Simulation summary

With anisotropic Eliashberg theory in r2SCAN, we obtain for rock-salt TiN (Fm-3m) a superconducting transition temperature from anisotropic Eliashberg theory with the r2SCAN functional of 12.1 K. Measurements on it find a superconducting temperature of 5.5 K (NaCl structure, approximate).

With r2SCAN+rVV10, we obtain for bismuth triiodide (BiI3) (No. 182) a heat of formation of -0.45 eV/atom. Measurements on BiI3 (R-3) find a formation enthalpy of -150 kJ/mol (298 K).